Computed values

| Compound | Space group | System | Theory | Remark | Result |
|---|---|---|---|---|---|
| amorphous Ga-Zn-O with Ga:Zn = 1:2 | - | Ga atom (bonded to 4 O at 1.81 to 1.86 Å), defect-free, quenched sample 4 | HSE06 on r²SCAN geometries | such values missed their lab check; a learned potential made the glass | C_Q (e²qQ/h) of ⁷¹Ga 12.8 MHz |
| IrAl | Pm-3m | Zr migration by the vacancy mechanism, on Al's site, paired with a vacancy of Al | optB86b-vdW on r²SCAN geometries | not checked against measurements | vacancy–solute binding energy, positive for attraction 0.12 eV |
| 4H-silicon carbide | P6₃mc | F–vacancy defect pair (F_C–V_C), 4H polytype, charge +2, C1 symmetry, atom: the defect's F, with 2 Si as neighbours | RPBE at r²SCAN's lattice | - | highest local vibrational mode (LVM) frequency with only this atom allowed to move (96-site supercell, single-k-point sampling) 290 cm^-1 |
| tetragonal silica (001) | P4₁2₁2 | α-cristobalite structure, 20.7 Å slab, relaxed in the 1×1 cell, cut between atomic planes 0.79 Å apart, with O outermost on both sides, for the outermost O atom | DFT-r2SCAN | may depend on the slab's thickness; the slab may have begun to change phase, so it may depend on the thickness | outward relaxation relative to the bulk-terminated position -0.12 angstrom; magnitude of the lateral shift from the unrelaxed bulk position 0.26 angstrom; Bader charge -1.47 e; minimum O-Si distance 1.511 angstrom |
| O adatom on the Mo(110) surface with an initial I areal density of 6.2 nm⁻² | - | 1.12 nm² cell | RPBE//rev-vdW-DF2 | the same calculation in rev-vdW-DF2 missed its lab check on clean surfaces | formation energy relative to H₂O(g) and H₂(g) -0.92 eV; coverage-induced change in adsorption energy from the clean surface (positive if weaker) 0.49 eV |
| Si vacancy near the interface of a SiO₂ layer on 4H-SiC(112̄0) | - | 6.8 Å into the 4H-SiC from interface 1, at a site bonded to 4 C | DFT-HSE06 | one site in one model; one charge is only metastable; this method missed its lab check | thermodynamic transition level ε(-3/-4) relative to the 4H-SiC valence band maximum 3.33 eV; thermodynamic charge-transition level ε(-3/-4) below the conduction-band minimum of 4H-SiC -0.19 eV; (-3/-4) charge transition level above the VBM of amorphous SiO₂ 5.71 eV; E_C − E_t (-3/-4, a-SiO₂) 1.76 eV |
| N diffusion along the coincidence interface of Mo(110) with N-terminated wurtzite AlN(000-1) | - | matched at 6:5 surface cells, rotated by 19.5°, AlN strained by 1.4% and -0.6% | RPBE | the same calculation in r2SCAN missed its lab check; an idealized interface | N interstitial migration barrier along [1̄11] 1.78 eV; N interstitial migration barrier along [11̄2] 1.84 eV |
| clean W(100) | - | one impact of a neutral 25 eV He atom, incident along the normal, on a line that passes 1.16 Å from W at the top and 1.63 Å from W at the top, slab at 0 K, depths below the host's highest atom, negative above it | r²SCAN molecular dynamics | one trajectory, not a mean | kinetic energy of the projectile at t = 0.4 fs 24.93 eV; kinetic energy of the projectile at t = 2.3 fs 24.80 eV; kinetic energy of the projectile at t = 4.1 fs 24.47 eV; kinetic energy of the projectile at t = 6 fs 23.47 eV; kinetic energy of the projectile at t = 8 fs 19.08 eV; kinetic energy of the projectile at t = 10.3 fs 15.09 eV |
| atomic N adsorbed on zinc-blende ZnS(110), with one H2S for each top Zn, a third of them split into SH and H | - | coverage 0.82 per nm² | r²SCAN+rVV10 | the surface is metastable, as it has a lower form; at best metastable, as a reacted form is lower in r2SCAN+rVV10 | deformation energy of the substrate 1.82 eV; interaction energy (E_int) of the distorted fragments, adsorbate and surface -3.93 eV; nonlocal correlation contribution to the adsorption energy (dispersion) -0.10 eV; change in zero-point energy upon adsorption 0.09 eV; highest normal-mode wavenumber of the adsorbate in the harmonic approximation 884 cm^-1 |
| amorphous In-Ga-O with In:Ga = 2:1 | - | O atom (bonded to 1 In and 2 Ga; to 2 In and 1 Ga without the defect; 3.95 Å from the defect) at an O vacancy (charge 0; the missing O was bonded to 4 In; nearest metals In at 1.7 Å, In at 1.9 Å, In at 2.3 Å, In at 2.4 Å and Ga at 3.5 Å) | LAK on r²SCAN geometries | such values missed their lab check; a learned potential made the glass; it may ionize in a larger cell; the sign means little, as η is near 1 | NQCC C_Q for ¹⁷O 4.24 MHz |
| amorphous In-Ga-Zn oxide (In:Ga:Zn = 2:1:2) | - | In atom (neighbours O at 2.17, 2.18, 2.18, 2.22, 2.22 and 2.43 Å; nearest metal In at 3.09 Å; 3.34 Å from the defect) at interstitial H (charge +1; as a hydroxyl; nearest metals Ga at 2.4 Å, Zn at 2.4 Å, Ga at 2.9 Å, Zn at 3.0 Å and In at 3.3 Å) | DFT-r2SCAN | not checked against measurements; a learned potential made the glass; without the cell's charged background, about 0.2 eV higher per unit of positive charge; with the core hole its sign may differ | In 1s binding energy shift in the initial-state approximation, relative to the In mean in the pristine film 0.49 eV; initial-state chemical shift of the In 1s XPS binding energy from the same atom's defect-free value 0.14 eV |
| wurtzite aluminum nitride | P6₃mc | Pt at the Al position, net spin 3 μB at charge 0 and 2 μB at charge -1 | DFT-r2SCAN | from an extrapolated curve; such barriers missed their lab check, and real ones can be far lower | classical barrier for electron capture at charge state 0 (configuration-coordinate diagram) 1.79 eV |
| atomic Cl on NiSi₂(111), Si termination, precovered by 10.4 Si per nm² | - | 1.15 nm² cell | rev-vdW-DF2 | this method missed its lab check on clean surfaces | E_ads (negative if bound) -3.74 eV; coverage-induced change in adsorption energy from the clean surface (positive if weaker) -0.16 eV |
| m-hafnium oxide | - | S–W defect pair (S_O–W_Hf), charge -1, spin 3/2, on the O site with 3 Hf at a mean 2.08 Å, about C1 symmetry, nucleus: Hf with 6 O at 2.09 to 2.21 Å and 1 S at 2.40 Å, 4.39 Å from the atom with the most spin | r²SCAN on HSE06 geometries | hardly checked against measurements for such a metal; the isotropic part lacks core polarization | isotropic hyperfine coupling constant of ¹⁷⁷Hf 8.84 MHz; axial part (A∥ − A_iso)/2 of the ¹⁷⁷Hf hyperfine tensor 0.54 MHz |
| clean Ir(111) | - | surface Ir atom (bonded to H and 9 Ir; level with the adsorbate-free surface's top heavy atom; one of 2 alike) beside reacted dicobalt hexacarbonyl tert-butylacetylene (split into C10H9Co2O4 (on Ir), 2 × CO (on Ir) and H (on Ir)), coverage 0.63 per nm² | r²SCAN on r²SCAN+rVV10 geometries | other products may be lower | initial-state Bader charge of Ir (no core hole) 0.00 e; Bader atomic charge q(Ir) in the core-hole final state, hole charge counted -0.15 e |
| 2D PbSnSe₂ (SnS prototype), top Sn+Se, bottom Pb+Se | - | in a form with no polar shift, on the polar form's lattice | HSE06 on r²SCAN+rVV10 geometries | not checked against measurements | energy relative to the polar phase 20.49 meV per 4-atom cell |
| oxidation of Si(SiH₃)₂(OH)-H at its Si-H bond by H₂O₂ with F⁻ ions in aqueous solution (cluster model of Si) | - | 3 further explicit waters, etchant at 1 mol/L, its parts already together, an alternative to the lowest path found, multistep oxidation | r²SCAN-D4/SMD//B3LYP-D4 | this method missed its lab check | largest free energy barrier at 25 °C measured from the reactants or any preceding minimum 53.7 kJ mol⁻¹ |
| Au_2 on clean NiAl(110) | - | lowest heaped or upright form | r²SCAN+rVV10 | - | smallest Au-Au separation within the cluster 2.51 angstrom; nearest-neighbor distance to a surface Ni atom 2.54 angstrom; Σq_Bader over the cluster atoms -0.93 e; cluster-projected net spin moment, Hirshfeld scheme 0.0 Bohr magnetons; adhesion energy from a single-point free-cluster reference at the supported geometry (positive if bound) 3.21 eV |
| amorphous phase of In-Ga-Zn-O with 1:3:6 cation stoichiometry | - | O atom (neighbours Ga at 1.87 Å (which has 5 O), Zn at 1.87 Å (4 O), Zn at 2.00 Å (5 O); 3.89 Å from the defect) at an O vacancy holding one H (charge -1; as H on metal; the missing O was bonded to 1 In, 1 Ga and 2 Zn; nearest metals Zn at 1.5 Å, Ga at 1.7 Å, Zn at 2.0 Å, In at 2.6 Å and Ga at 3.5 Å) | r²SCAN ΔSCF | not checked against measurements; a learned potential made the glass; metals trap two of the electrons, and in HSE06 such forms are almost never as stable as charge +1; without the cell's charged background, about 0.2 eV higher per unit of positive charge | O 1s core-level binding energy shift relative to the O average in the defect-free film -0.36 eV |
| wet-etch step in which aqueous F⁻ breaks the Si-Sn bond of the SiGeSn cluster model SiH₂(OH)-SnH₃ | - | 3 further explicit waters, etchant at 1 mol/L, associative path | ωB97M-V/SMD//B3LYP-D4 | this method missed its lab check; rough, as its top isn't a saddle | gas-phase electronic component of the free-energy barrier at 25 °C -96.6 kJ mol⁻¹; ΔΔG‡_solv (continuum model, 25 °C) 67.1 kJ mol⁻¹; zero-point correction to the Gibbs free energy barrier at 25 °C 10.5 kJ mol⁻¹; finite-temperature enthalpy correction to the Gibbs free energy barrier (without ZPVE) at 25 °C -2.1 kJ mol⁻¹; entropic component of the activation free energy (−TΔS, 25 °C) 56.0 kJ mol⁻¹ |
| Mo(CO)5 adsorbed on Si-terminated Mo5Si3(110) | - | - | rev-vdW-DF2 | a ligand is bound by another atom than usual | shortest adsorbate-to-substrate Mo–Si bond distance 2.68 angstrom; shortest bond between an Mo atom of the adsorbate and an Mo atom of the surface 3.19 angstrom; shortest adsorbate-to-substrate C–Mo bond distance 2.03 angstrom; largest Mo-C bond length inside the adsorbate 2.06 angstrom; largest C-O bond length inside the adsorbate 1.23 angstrom; intra-adsorbate Mo–O bond length 2.29 angstrom |
| Si₄O₅N₂/Si(001) | - | O atom (bonded to 2 Si at 1.61 to 1.63 Å with an angle of 158°; 2.5 Å from the defect's centre; 0.6 Å into the amorphous Si4O5N2 from the interface) at a regular Si-Si bond with added F (charge +1; 0.9 Å into the Si from the interface) in a stack | HSE06 ΔSCF | atoms' shifts narrowly missed their lab check; one small model of the interface | ΔE_B(O 1s) relative to the same atom in the defect-free system 0.75 eV |
| lone N₂ molecule on free-standing 2D h-BN with a tetravacancy of one N and its three neighbours, the pore rim of 6 atoms each carrying one H | - | at the transition state for passing through | r²SCAN+rVV10 | - | COM–sheet midplane separation 0.23 angstrom; lateral distance of the center of mass from the defect center 0.05 angstrom; acute angle between the molecule's axis and the sheet's normal 28 deg; q_Bader(molecule) -0.04 e; d_min(N_mol–H_sheet) 2.04 angstrom; intramolecular N-N bond length 1.099 angstrom |
| hydrogen-passivated Si(100)-2×1 surface with a single H on every dimer atom | - | C atom (in C5H12CuNO; bonded to 2 H, N and C) of the adsorbed product of the step Si-H* + Cu(dmap)2 → Si-Cu(dmap)* + Hdmap (dmap = 1-dimethylamino-2-propoxo), coverage 0.85 per nm² | r²SCAN ΔSCF on r²SCAN+rVV10 geometries | its lab check passed, but had no case like this; the product may have lower forms | C 1s core-level binding energy (CLBE, from the surface's pre-adsorption vacuum level, aligned to one measured peak) 290.35 eV |
| gas-phase dissociative ionization e⁻ + HfF(NMe2) → HfF + NMe2⁺ (rearranged) + 2 e⁻ | - | - | r²SCAN-D4//ωB97X-D3(BJ) | not checked against measurements | thermochemical threshold E_th(0 K) 9.67 eV |
| amorphous phase of In-Ga-Zn-O with 1:1:2 cation stoichiometry | - | O atom (of a hydroxyl; neighbours Ga at 1.85 Å (which has 4 O), Zn at 2.20 Å (4 O), In at 2.22 Å (5 O); H at 1.015 Å; 1.01 Å from the defect) at interstitial H (charge +1; as a hydroxyl; nearest metals Ga at 2.5 Å, In at 2.7 Å, Zn at 2.7 Å, Zn at 2.7 Å and Zn at 2.9 Å) | DFT-r2SCAN | such values missed their lab check; a learned potential made the glass | NQCC C_Q for ¹⁷O -4.51 MHz; η_Q 0.63 |
| the reaction SiH2CH3* → SiHCH3* + H* on Ni/Si-terminated NiSi(010) (axes b < a < c) | - | - | harmonic transition-state theory on optB88-vdW//rev-vdW-DF2 | the same calculation in rev-vdW-DF2 missed its lab check on barriers; a bond is so stretched that an adsorbate may be little more than its pieces; the path may not begin at the reactant's pose; no saddle, as the path falls straight to the products | base-10 logarithm of the forward reaction rate constant in s⁻¹ at 200 °C 12.4; base-10 logarithm of the forward reaction rate constant in s⁻¹ at 300 °C 12.6; base-10 logarithm of the forward reaction rate constant in s⁻¹ at 400 °C 12.6 |
| fluorinated β-Ga2O3(010), with 11.6 F per nm² | - | ligand transfer F* + Zn(CH3)2 → CH3* + ZnF(CH3), which hands CH3 to a top Ga atom (originally bonded to 3 F and 2 O), 1.37 nm² cell | ωB97M-V//r²SCAN+rVV10 | r2SCAN+rVV10 missed its lab check on barriers; no saddle was found; the product has a lower form; the surface is metastable, as it has a lower form | overall barrier including desorption (largest rise from any state to a later one) 2.31 eV |
| amorphous In-Ga oxide (In:Ga = 1:5) | - | O atom (neighbours Ga at 1.78 Å (which has 4 O), Ga at 1.98 Å (5 O), In at 2.11 Å (6 O)), defect-free, quenched sample 3, 1 eV broadening, energy scale calibrated to ZnO's measured peak | r²SCAN with half a core hole | such values missed their lab check; a learned potential made the glass | oxygen K-edge XAS onset (0.25 Mb cross-section threshold) 532.39 eV; centre of gravity of the oxygen K-edge X-ray absorption spectrum over 528–548 eV 539.19 eV; position of the 1st of 4 absorption peaks at the O K edge 534.3 eV; absorption peak position E_peak at the O K edge (peak 2 of 4) 537.8 eV; energy position of peak 3 of 4 in the O K-edge absorption spectrum 541.7 eV; 4th peak energy in O K-XANES (of 4 peaks) 544.4 eV |
| cubic diamond (carbon) | - | substitutional Zn atom, charge -1, spin 1/2, about C3v symmetry, nucleus: C with 4 C at 1.53 to 1.54 Å, 3.73 Å from the atom with the most spin, mean of 3 alike | PBEsol on HSE06 geometries | a mean over unlike nuclei or directions | ¹³C Fermi contact term a 4.20 MHz; ¹³C anisotropic hyperfine parameter b (A∥ = a + 2b) 1.08 MHz; integrated spin magnetization in the atom's Voronoi volume 0.007 electrons |
| zero-bias MIM junction of FE Hf₀.₅Zr₀.₅O₂(001) (Pca2_1) with W(110) on both sides | - | 8 cation planes thick, ordered alloy, bcc W strained to fit the film, abrupt single-domain model, polarization counted from cubic fluorite, with Ti in place of all the outermost cations at its top interface, polarized away from the top interface | TASK on r²SCAN+rVV10 geometries | not checked against measurements | change in conduction band offset at the top electrode relative to the stoichiometric interface 0.30 eV |
| reaction 2 Ni(iPr-dad)2(g) + 6 Al(CH3)3(g) → Ni2Al3(s) + 3 AlH(CH3)2(g) + 12 CH3CCH(g) + 8 HCN(g) + 41/2 H2(g) | - | iPr-dad: 1,4-diisopropyl-1,4-diazabutadiene | rev-vdW-DF2 | this method missed its lab check, putting depositions too far uphill | reaction energy from total electronic energies 42.39 eV; free energy change of the reaction at 200 °C, 1 bar of each gas 12.48 eV; free energy change of the reaction at 300 °C, 1 bar of each gas 7.44 eV; free energy change of the reaction at 400 °C, 1 bar of each gas 2.36 eV |